DFT results

[DD-PBE0 on HSE06 geometries] m-HfO₂, S at the O position neighboring Mg at the Hf position, charge +1, spin 1/2, on the O site with 3 Hf at a mean 2.08 Å, about C1 symmetry, nucleus: Mg with 6 O at 2.00 to 2.47 Å and 1 S at 2.43 Å, part of the defect, 2.43 Å from the atom with the most spin (remark: this charge is never the stable one): Voronoi spin population of the atom = -0.001 electrons
[r²SCAN] C_Si–F complex near the interface between SiO₂ and the polar faces of 4H-SiC, depth 5.8 Å in the 4H-SiC, SiO₂ on Si-face (0001), interface 1 (remark: one site in one model; not checked against measurements): fluorine binding energy (> 0 if bound) relative to the interstitial 7.3 Å within 4H-SiC, E_F at mid-gap of 4H-SiC = -0.15 eV, E_b (positive = bound) vs. F_i at 7.3 Å depth in 4H-SiC, E_F = E_CBM of 4H-SiC = -0.29 eV
[r2SCAN+rVV10] hydroxylated (101) face of α-cristobalite SiO₂ with 4.9 OH nm⁻² present as single silanols, band of the O-H stretch of weakly hydrogen-bonded OH bonded to Si (the higher in wavenumber of 2 such; 3 modes per cell) at the reacting site before the step O-H* + HfCl4 → O-HfCl3* + HCl, cell area 1.6 nm² (remark: such values missed their lab check in r2SCAN+rVV10): harmonic band position averaged over modes with intensities as weights = 3772 cm^-1, harmonic freq. (deuterated, H → D) = 2747 cm^-1
[r²SCAN] Cu-doped Ir(111)/bcc Ta(110) coincidence interface, one solute atom per 0.77 nm², with Ta strained 0.8% and -1.3% to fit a 6:5 surface-cell match at 19.5° rotation (remark: this method missed its lab check; an idealized interface, with no sites tried inside the Ta; the conductor would break within itself first): Rice-Wang change in work of separation per solute atom, solute on the Ta fracture surface (negative if embrittling) = -0.24 eV, W_sep(segregated) − W_sep(clean), solute on the Ta free surface = -0.05 J/m2
[r2SCAN molecular dynamics] AlSb (space group F4̄3m), Al PKA, PKA coordinated by 4 Sb, 144-atom supercell, 0 K, recoil direction [-1 -0.72 0.65], 11° from the direction to a bonded neighbor, impact parameter 0.5 Å with the Sb atom 2.6 Å ahead, single trajectory, PKA energy 18.8 eV: PKA displacement magnitude Δr(t = 409.02 fs) = 5.14 Å, PKA displacement magnitude Δr(t = 608.68 fs) = 4.09 Å, PKA displacement magnitude Δr(t = 910.6 fs) = 4.86 Å, PKA displacement magnitude Δr(t = 1368.36 fs) = 5.09 Å
[ωB97X-D3(BJ)] the gas-phase protolysis Rh(NH2)F5 + NH3 → Rh(NH2)2F4 + HF: r(H-N) for the reacting bond of reactant 2 = 1.01 Å, second-reactant Mayer bond order for the H–N bond that undergoes reaction = 1.00
[B3LYP-D4/C-PCM] the first transition state in the aqueous cleavage of the Al-Sb bond of AlCl2(H2O)-SbH2 (a cluster model of AlSb) by H3PO4, 3 further explicit waters, etchant at 1 mol/L, a path on which the metal first binds the new group; at this point: Al-O forms and H transfer: interatomic distance r(Al-Sb) for the bond to the departing group = 2.679 Å, magnitude of the imaginary wavenumber = 472 cm^-1, length of the forming Al–O bond = 2.216 Å, forming bond–leaving group bond angle = 82 °
[PBE0-D3(BJ) on r2SCAN+rVV10 geometries] amorphous LaAlO3, reaction Al-O + HCl → Al-Cl + H-O of one molecule with one Al-O bond, at one 1.73 Å bond picked as typical, with the attacked Al bonded to 4 O, and the leaving O to 2 Al and 2 La at angles of 84°, 118° and 131° to the bond (remark: a learned potential made the glass; the molecule falls apart with no barrier; the attacked bond doesn't fully break): calculated band gap E_g of the simulation cell (Γ point, product) = 5.86 eV
[harmonic transition-state theory on RPBE//rev-vdW-DF2] the reaction (CH3)3CNH2* → (CH3)3CNH* + H* on Mo(110) precovered with 3.6 PF3 per nm², 1.12 nm² cell (remark: any barrier to entering the layer is left out; may be too fast, as any rise to the separated fragments isn't counted): base-10 logarithm of the reaction probability per incident gas molecule at 300 °C, if not blocked by the layer = -11.7
[rev-vdW-DF2] bare Cu(100), ordered monolayer of the amine C6H7N (R-NH2 → RNH2*, R = phenyl), 5.26 molecules per nm², 2 per cell (remark: not checked against measurements; not every molecule is bonded to the surface): SAM formation energy per molecule vs the unfunctionalized surface and gas-phase precursor (negative if exothermic) = -0.79 eV, ΔE_rxn per unit area (vs uncoated surface + gas, negative if exothermic) = -4.2 eV/nm²
[HSE06 (relaxed in HSE06)] F on O's site in amorphous InGaZnO4, at an O site originally bonded to Ga at 1.89 Å, Ga at 1.89 Å, In at 2.20 Å, Fermi level at the conduction band minimum, against ½F2 and ½O2 (remark: a learned potential made the glass; not checked against measurements; one site in one model; includes a lasting rearrangement of the glass): E_f (q = +1) = -0.99 eV
[r2SCAN+rVV10] Mg-Sn co-doped h-BN-like GaN (12.5% Mg, 12.5% Sn of cation sites), constrained to be planar, fully relaxed, single Ga₃₆Mg₆Sn₆N₄₈ SQS: effective coordination number of N = 3.7, average bond length of N = 1.986 Å
[r2SCAN + transition-state theory with a kT/h prefactor] an O vacancy near the interface of SiO2 on the polar faces of Al0.25Ga0.75N, 3.0 Å into the amorphous SiO2 from interface 1, the metal face, (0001), of Al0.25Ga0.75N against SiO2, total charge +1, reaction: Si-H-Si → Si-Si + H on a nearby anion (remark: one path at one site in one model; not checked against measurements): lg(k_f/s⁻¹), ZPE-corrected, at 125 °C = -10.1, lg(k_f/s⁻¹), ZPE-corrected, at 400 °C = -0.4, log10(k_reverse [s⁻¹]) at 125 °C, incl. ZPE = -3.5, log10(k_reverse [s⁻¹]) at 400 °C, incl. ZPE = 3.5
[r2SCAN+rVV10] F-modified m-ZrO₂(001) with 7.5 nm⁻² bridge-bonded F, after 2:1 F-for-O substitution of 0.9 O nm⁻², 1.07 nm² surface cell (remark: a rebuilt layer, which a real surface needn't reach): number of cleaved back bonds in the supercell = 2
[r²SCAN] P-4m2 InAlP₂ with 6.8×10²⁰ Be atoms/cm³ occupying 6.25% of the In positions, long-range-ordered alloy, regularly spaced neutral dopants, constrained to the pristine r2SCAN cell, no SO coupling (remark: not checked against measurements): number of valence-band holes per acceptor = 1
[GGA-PBEsol] antipolar Pbca phase of HfO₂ with Ca and Ta substituted on 6.25% and 12.5% of the cation sites, respectively, fully relaxed, single Hf₂₆Ta₄Ca₂O₆₄ SQS (remark: not checked against measurements): energy relative to the polar orthorhombic Pca2_1 phase = -13.4 meV per formula unit
[r2SCAN on HSE06 geometries] wurtzite ZnO (space group P6₃mc), Al at the Zn position neighboring Ag at the Zn position, charge +1, spin 1/2, about C1 symmetry, nucleus: O with 3 Zn at 1.94 to 1.99 Å and 1 Ag at 2.13 Å, 2.13 Å from the atom with the most spin: eQV_zz/h at the ¹⁷O nucleus = -1.46 MHz, Voronoi spin population of the atom = 0.100 electrons
[LDA] wz-BeO with a cation-site Zn concentration of 4.17%, stress-free, one Be₄₆Zn₂O₄₈ SQS, homogeneous ferroelectric reversal along the path through the layered-hexagonal nonpolar reference (remark: not checked against measurements): ferroelectric switching energy barrier = 326.2 meV per formula unit, reaction energy of polarization switching, E_final − E_initial, without dopant rearrangement = 0.0 meV per formula unit
[PBE0-D3(BJ)/SMD//B3LYP-D4 with no outer waters] aqueous conversion of [WO(C6H4O2)2(OH)]⁻ (distorted octahedral, singlet, ligand bound by 4 phenolic O) to [WO2(C6H4O2)(C6H6O2)(OH)]⁻ (octahedral, singlet, ligand bound by 2 phenolic O and 1 phenolic OH, protonated at coordinated phenolic O and phenolic O), balanced by liquid water; ligand, in any protonation state: catecholate (remark: not checked against measurements): standard free energy change ΔG° at 25 °C = 24.8 kJ mol⁻¹
[RPBE] F at the Cu(111)/TiN(111) coincidence interface with Ti-terminated TiN, Γ = 1/0.66 atoms/nm², 4:3 interface supercell, twisted by 30°, TiN lattice strained -2.4% and -2.4% (remark: the same calculation in r2SCAN missed its lab check; an idealized interface, with no sites tried inside the TiN; the conductor would break within itself first): Rice-Wang change in work of separation per solute atom, solute on the Cu fracture surface (negative if embrittling) = -0.78 eV
[r2SCAN+rVV10] one Se atom on free-standing monolayer h-BN with a four-atom hole (one B and its three neighbours), at the transition state for passing through (remark: bonds of the sheet break open): total spin magnetic moment = 0.00 μB
[r2SCAN+rVV10] planar-constrained hexagonal h-ZnO with 8.33% of the cations replaced by Be, epitaxially strained to the (0001) plane of the wurtzite phase at 0% biaxial strain, single Zn₄₄Be₄O₄₈ SQS: effective coordination number of Zn = 3.3, average bond length of Zn = 1.889 Å, effective coordination number of Be = 3.0, average bond length of Be = 1.542 Å, effective coordination number of O = 2.9, average bond length of O = 1.817 Å
[r2SCAN+rVV10] B₂H₆ adsorption on isolated single-layer h-BN without a substrate, intact molecule, surface coverage 0.74 nm^-2: deformation energy of the surface = 0.00 eV, deformation energy of the adsorbate = 0.00 eV, interaction energy between the distorted adsorbate and distorted surface = -0.23 eV, ΔE_c,nl on adsorption (nonlocal dispersion term) = -0.14 eV
[r²SCAN] amorphous oxide with a metal composition of In:Ga:Zn = 10:1:1, In atom (bonded to 6 O at 2.10 to 2.50 Å), sample 5, generated by quenching, no defect introduced (remark: such values missed their lab check, which had only other elements; a learned potential made the glass): QCC C_Q for In-115 = -219 MHz, EFG tensor asymmetry = 0.83